Lu₂RhCl₂ (lutetium rhodium chloride) in P3̄m1, trigonal
functional: r2SCAN+rVV10
magnetization M: 0.06 Bohr magnetons per atom

LiAsP2O7 in P21
functional: PBEsol
magnetization M: 0.00 Bohr magnetons per atom

AgI2 in P21/c
functional: r2SCAN+rVV10
magnetization M: 0.00 Bohr magnetons per atom

CeThO₄ (cerium thorium oxide) in R3̄m, rhombohedral
functional: r²SCAN
magnetization M: 0.00 Bohr magnetons per atom

LaFe₂P₂ (lanthanum iron phosphide) in I4/mmm, tetragonal
functional: r²SCAN
magnetization M: 0.00 Bohr magnetons per atom

Er2 Ge2 O7 in C2/m, monoclinic
functional: r²SCAN
remark: 4f moments left out
magnetization M: 0.00 Bohr magnetons per atom

KAu3S2 in P63/mmc
functional: r²SCAN
magnetization M: 0.00 Bohr magnetons per atom

TaSb in P-6m2
functional: r²SCAN
magnetization M: 0.00 Bohr magnetons per atom

B2 Cs1 O6 Ta1 in Pmn2₁, orthorhombic
functional: r2SCAN+rVV10
magnetization M: 0.00 Bohr magnetons per atom

Bi1 Cs1 O8 S2 in P3̄, trigonal
functional: r2SCAN+rVV10
magnetization M: 0.00 Bohr magnetons per atom

CePtN (cerium platinum nitride) in P4/nmm, tetragonal
functional: r²SCAN
magnetization M: 0.00 Bohr magnetons per atom

BeCoF₆ (beryllium cobalt fluoride) in R3̄, rhombohedral
functional: r²SCAN
magnetization M: 0.00 Bohr magnetons per atom

Ti₂ZnC MAX phase
functional: r²SCAN
magnetization M: 0.00 Bohr magnetons per atom

C1 O4 Th1 in P6̄m2, hexagonal
functional: r2SCAN+rVV10
magnetization M: 0.00 Bohr magnetons per atom

Cl2 H4 Li1 N1 in Pna2₁, orthorhombic
functional: PBEsol
magnetization M: 0.00 Bohr magnetons per atom

Zn2(NH2)F3 in P2221
functional: r2SCAN+rVV10
magnetization M: 0.00 Bohr magnetons per atom

ScIn2P3S12 in I-4
functional: r2SCAN+rVV10
magnetization M: 0.00 Bohr magnetons per atom

O4 Sb1 V1 in I4₁/amd, tetragonal
functional: r2SCAN+rVV10
magnetization M: 0.00 Bohr magnetons per atom

InTe₂ (indium telluride) in P3̄m1, trigonal
functional: r2SCAN+rVV10
magnetization M: 0.00 Bohr magnetons per atom

CaMg4Pd in Cmcm
functional: r²SCAN
magnetization M: 0.00 Bohr magnetons per atom

YHfSb (yttrium hafnium antimonide) in P4/nmm, tetragonal
functional: r2SCAN+rVV10
magnetization M: 0.00 Bohr magnetons per atom

O3 S1 Ti2 in Cm, monoclinic
functional: r²SCAN
magnetization M: 0.00 Bohr magnetons per atom

Ba3 S4 Se3 Zr2 in I4/mmm, tetragonal
functional: r2SCAN+rVV10
magnetization M: 0.00 Bohr magnetons per atom

LaNiGeN in P4/nmm
functional: r²SCAN
remark: the magnetic order is undecided
magnetization M: 0.00 Bohr magnetons per atom

Ca₂NiRhH₅ (calcium nickel rhodium hydride) in P4/mmm, tetragonal
functional: PBEsol
magnetization M: 0.00 Bohr magnetons per atom

Cl1 F2 Ge1 K1 in P2₁/m, monoclinic
functional: r²SCAN
magnetization M: 0.00 Bohr magnetons per atom

CaFe₂As₂ (calcium iron arsenide) in I4/mmm, tetragonal
functional: r²SCAN
magnetization M: 0.00 Bohr magnetons per atom

CaSc₂O₄ (calcium scandium oxide) in Fd3̄m, cubic
functional: HSE06
magnetization M: 0.00 Bohr magnetons per atom

C2 Ca1 Na2 O6 in P1, triclinic
functional: r²SCAN
magnetization M: 0.00 Bohr magnetons per atom

Li2In3 in P4/mbm
functional: r²SCAN
magnetization M: 0.00 Bohr magnetons per atom

Ca₃GaN (calcium gallium nitride) in Pm3̄m, cubic
functional: r²SCAN
magnetization M: 0.00 Bohr magnetons per atom

K2NaGaP2 in Ibam
functional: r2SCAN+rVV10
magnetization M: 0.00 Bohr magnetons per atom